At the HSE06 on r2SCAN geometries level, an O atom (bonded to 4 Zn; 3.47 Å from the defect) at interstitial H (charge -1; as H on metal; nearest metals Zn at 1.6 Å, Zn at 1.8 Å, Zn at 2.7 Å, Zn at 3.0 Å and Ga at 3.1 Å) in a-In–Ga–Zn–O with cation ratio In:Ga:Zn = 1:1:4 (remark: such values missed their lab check; a learned potential made the glass; usually not the lowest form at this charge) shows a C_Q(¹⁷O) of 1.74 MHz.
According to LAK on r2SCAN geometries, an O atom (bonded to 2 In, 1 Ga and 1 Zn; 2.34 Å from the defect) at interstitial H (charge +1; as a hydroxyl; nearest metals Zn at 2.3 Å, Ga at 2.5 Å, Zn at 2.5 Å, In at 2.7 Å and Ga at 2.9 Å) in a-In–Ga–Zn–O with cation ratio In:Ga:Zn = 2:1:2 (remark: such values missed their lab check; a learned potential made the glass) has a C_Q(¹⁷O) of 2.06 MHz.
According to HSE06 on r2SCAN geometries, an O atom (bonded to 4 In; 2.98 Å from the defect) at an O vacancy (charge 0; the missing O was bonded to 3 In; nearest metals In at 1.6 Å, In at 1.8 Å, In at 2.3 Å, Ga at 3.6 Å and In at 3.8 Å) in amorphous In-Ga oxide (In:Ga = 3:1) (remark: such values missed their lab check; a learned potential made the glass) has a C_Q(¹⁷O) of 0.93 MHz.
According to LAK on r2SCAN geometries, an O atom (bonded to 3 In; to 4 In without the defect; 1.90 Å from the defect) at interstitial H (charge -1; as a hydroxyl; nearest metals In at 2.4 Å, In at 2.7 Å, In at 2.7 Å, In at 3.0 Å and Ga at 3.2 Å) in amorphous In-Ga-Zn oxide (In:Ga:Zn = 3:1:1) (remark: such values missed their lab check; a learned potential made the glass; the structure isn't a minimum in HSE06; it may ionize in a larger cell; metals trap two of the electrons, and in HSE06 such forms are almost never as stable as charge +1) has a C_Q(¹⁷O) of -1.33 MHz.